DFT results

With hybrid DFT (HSE06), we obtain for Mo$_{2}$B in P$\bar{3}$1m (remark: doubtful: it includes the strain energy of another functional's geometry) a formation energy per atom of -0.13 eV per atom. Measurements on Mo2B (I4/mcm) find a formation enthalpy of -25.5 kcal/mol (298 K).

Calculations on Zr$_{2}$VS$_{4}$Se$_{2}$ in P3m1 with r2SCAN+D3(BJ) (remark: doubtful: it includes the strain energy of another functional's geometry) yield a formation energy per atom of -1.35 eV per atom.

Calculations on Pb5Si8C in R3m with r2SCAN+rVV10 (remark: doubtful: it includes the strain energy of another functional's geometry) yield a formation energy per atom of 0.50 eV per atom.

Calculations on Ag$_{2}$AuCu$_{5}$ in Immm with DFT (r2SCAN) yield a formation energy per atom of 0.05 eV per atom.

With MS-B86bl, we obtain for Si4Se5O in C2/m (remark: doubtful: it includes the strain energy of another functional's geometry) a formation energy per atom of -0.05 eV per atom.

Calculations on Sb$_{4}$TeSe$_{3}$Br$_{4}$ in P3m1 with r2SCAN+D3(BJ) yield a formation energy per atom of -0.53 eV per atom.

Calculations on La$_{3}$Cu$_{2}$Ga$_{2}$ in C2/m with optPBE-vdW (remark: doubtful: it includes the strain energy of another functional's geometry) yield a formation energy per atom of -0.43 eV per atom.

Calculations on MgAl$_{2}$Se$_{2}$S$_{2}$ in P$\bar{4}$ with DFT (r2SCAN) yield a formation energy per atom of -1.29 eV per atom.

Calculations on Ag2InGaGeO6 in C2 with LAK (remark: doubtful: it includes the strain energy of another functional's geometry) yield a formation energy per atom of -1.52 eV per atom.

With PET-MAD-S 1.6 (machine-learned potential), we obtain for Lu$_{6}$Se$_{5}$ in C2/m a formation energy per atom of -1.71 eV per atom.

With DFT (PBEsol), we obtain for Cd5BeS3Te3 in Cm a formation energy per atom of -0.50 eV per atom.

With DFT (LDA), we obtain for reidite (ZrSiO$_{4}$) (remark: doubtful: it includes the strain energy of another functional's geometry) a formation energy per atom of -3.60 eV per atom. Experiment gives ZrSiO4 (zircon, I41/amd) a formation enthalpy of -2033.4 kJ/mol, or -3.5125 eV/atom (298 K).

Calculations on CdHgSe2 in Fd-3m with PET-OMAD-S (machine-learned potential) yield a formation energy per atom of -0.28 eV per atom.

With MACE-MPA-0 (machine-learned potential), we obtain for Zr$_{6}$GaAl in P$\bar{6}$m2 a formation energy per atom of -0.30 eV per atom.

With SevenNet-l3i5 (machine-learned potential), we obtain for Hf6 P2 Ti1 Zr1 in P4/mmm, #123 a formation energy per atom of -0.06 eV per atom.

With DFT (LDA), we obtain for BaAg$_{2}$SiTe$_{3}$Se in Cmm2 (remark: doubtful: it includes the strain energy of another functional's geometry) a formation energy per atom of -0.50 eV per atom.

Calculations on Ge$_{5}$MoRh$_{4}$ in P4/mmm with DFT (PBEsol) yield a formation energy per atom of -0.30 eV per atom.

With DFT (r2SCAN), we obtain for HfZrIn6 in P4/mmm a formation energy per atom of -0.24 eV per atom.

With DFT (r2SCAN), we obtain for Pb$_{3}$HgSSe$_{3}$ in Pm a formation energy per atom of -0.44 eV per atom.

With DFT (r2SCAN), we obtain for BaLa$_{5}$Te$_{8}$ in I$\bar{4}$ a formation energy per atom of -1.90 eV per atom.

With DFT (r2SCAN), we obtain for Mg$_{2}$CdZnS$_{4}$ in Cm (Cm site ordering) a formation energy per atom of -1.26 eV per atom.

Calculations on Ti4Ge2SnPb in P2/m with r2SCAN+SOC yield a formation energy per atom of -0.31 eV per atom.

Calculations on NbFe$_{2}$ in Fd$\bar{3}$m with WC (remark: doubtful: it includes the strain energy of another functional's geometry) yield a formation energy per atom of -0.13 eV per atom. Experimentally, NbFe2 (C14, P63/mmc) has a formation enthalpy of -61.4 kJ/mol.

Calculations on Ag$_{2}$AuGa$_{4}$ in C2/m with hybrid DFT (HSE06) (remark: doubtful: it includes the strain energy of another functional's geometry) yield a formation energy per atom of -0.02 eV per atom.